a hydrogen-like model (on r²SCAN's band mass) run on Ga2SiTe (I-42d), I on Te's site (remark: a hydrogen-like estimate) finished: donor level below the CBM (HSE06) = 0.01 eV, deepest defect level from the nearest band edge (HSE06) = 0.01 eV
a hydrogen-like model (on r²SCAN+rVV10's band mass) run on Bi4Te3Se3 (R3m), F_Se center (remark: a hydrogen-like estimate) finished: donor level below the CBM (HSE06) = 0.00 eV, deepest defect level from the nearest band edge (HSE06) = 0.00 eV
the study of a defect in HSE06 (with r²SCAN+rVV10's lattice and size correction) run on Ag2CdSiSe3S (Cm), As on Se's site finished: donor level below the CBM (HSE06) = 1.21 eV, E_A − E_VBM of the defect (HSE06) = 0.89 eV, deepest defect level from the nearest band edge (HSE06) = 0.65 eV
the study of a defect in HSE06 (with r²SCAN's lattice and size correction) run on Al2WO6 (aluminum tungsten oxide) (P-31m), Cr_Al center finished: donor level below the CBM (HSE06) = 2.75 eV, E_A − E_VBM of the defect (HSE06) = 3.51 eV, deepest defect level from the nearest band edge (HSE06) = 1.10 eV
the study of a defect in HSE06 (with r²SCAN's lattice and size correction) run on scheelite-type YVO4 (I41/a), interstitial Cu finished: donor level below the CBM (HSE06) = 1.43 eV, deepest defect level from the nearest band edge (HSE06) = 2.10 eV
the study of a defect in HSE06 (with r²SCAN's lattice and size correction) run on Ca4ZrTi3Ge4O20 (P-1), Ta_Zr center finished: donor level below the CBM (HSE06) = 0.65 eV, deepest defect level from the nearest band edge (HSE06) = 0.65 eV
the study of a defect in HSE06 (with r²SCAN's lattice and size correction) run on scheelite SrWO4, Co_Sr center finished: donor level below the CBM (HSE06) = 5.44 eV, E_A − E_VBM of the defect (HSE06) = 4.77 eV, deepest defect level from the nearest band edge (HSE06) = 1.37 eV
the study of a defect in HSE06 (with r²SCAN's lattice and size correction) run on MgGa2SiN4 (I-42m), O_i center finished: donor level below the CBM (HSE06) = 3.62 eV, E_A − E_VBM of the defect (HSE06) = 3.06 eV, deepest defect level from the nearest band edge (HSE06) = 1.13 eV
the study of a defect in HSE06 (in r²SCAN+rVV10's lattice) run on Sb16Se21S3 (P-1), Ni_i center finished: donor level below the CBM (HSE06) = 0.25 eV, deepest defect level from the nearest band edge (HSE06) = 0.74 eV
the study of a defect in HSE06 (in r²SCAN+rVV10's lattice) run on CsPrSe2 (cesium praseodymium selenide) (R-3m), Au_i center (remark: 4f levels left out) finished: donor level below the CBM (HSE06) = 0.33 eV, E_A − E_VBM of the defect (HSE06) = 2.29 eV, deepest defect level from the nearest band edge (HSE06) = 0.33 eV
a hydrogen-like model (on r²SCAN's band mass) run on YSc5N6 (yttrium scandium nitride) (C2/m), W_Sc center (remark: a hydrogen-like estimate) finished: donor level below the CBM (HSE06) = 0.00 eV, deepest defect level from the nearest band edge (HSE06) = 0.01 eV
the study of a defect in HSE06 (with r²SCAN+rVV10's lattice and size correction) run on ZnAlSbTe (R3m), Ho on Zn's site finished: donor level below the CBM (HSE06) = 0.29 eV, E_A − E_VBM of the defect (HSE06) = 1.75 eV, deepest defect level from the nearest band edge (HSE06) = 0.29 eV
the study of a defect in HSE06 (with r²SCAN's lattice and size correction) run on Ti3Sn2O10 (titanium tin oxide) (Cmm2), P_Sn center finished: donor level below the CBM (HSE06) = 0.51 eV, deepest defect level from the nearest band edge (HSE06) = 0.51 eV
a hydrogen-like model (on r²SCAN's band mass) run on InGaN2 (indium gallium nitride) (Pmc2_1), Ge_Ga center (remark: a hydrogen-like estimate) finished: donor level below the CBM (HSE06) = 0.01 eV, deepest defect level from the nearest band edge (HSE06) = 0.01 eV
the study of a defect in HSE06 (with r²SCAN+rVV10's lattice and size correction) run on beta-GeS2 (P2_1/c), F_S center finished: donor level below the CBM (HSE06) = 1.47 eV, E_A − E_VBM of the defect (HSE06) = 2.08 eV, deepest defect level from the nearest band edge (HSE06) = 1.47 eV
the study of a defect in HSE06 (with r²SCAN's lattice and size correction) run on Er2ZnS4 (Pnma), Cu on Zn's site (remark: 4f levels left out) finished: donor level below the CBM (HSE06) = 3.27 eV, E_A − E_VBM of the defect (HSE06) = 0.88 eV, deepest defect level from the nearest band edge (HSE06) = 0.88 eV